| Compound | System | Functional | Remark | Base-10 logarithm of the barrier-crossing rate constant in s⁻¹ at 400 °C | Base-10 logarithm of the barrier-crossing rate constant in s⁻¹ at 600 °C | Base-10 logarithm of the barrier-crossing rate constant in s⁻¹ at 800 °C | Base-10 logarithm of the barrier-crossing rate constant in s⁻¹ at 1000 °C |
|---|---|---|---|---|---|---|---|
| otherwise H-covered Si(001) with a (2×1) reconstruction | reaction Cl* + H* → HCl(g) (recombinative desorption; both atoms leave one Si atom) with both atoms from the first of two neighbouring top atoms that aren't dimerised (SiH-Cl and GeH-H), 2.36 nm² cell | transition-state theory on HSE06-D3(BJ)//r2SCAN+rVV10 | r2SCAN+rVV10 missed its lab check on barriers | -5.7 | -1.2 | 1.6 | 3.6 |